Computed values

According to DFT (PBEsol), CuRb4CsSb2 (R-3m, No. 166) has an energy of mixing from Cs5CuSb2 and Rb5CuSb2 in the R-3m structure of -7.382 meV/atom and a hole mass (harmonic mean over directions) of 0.875 m_e.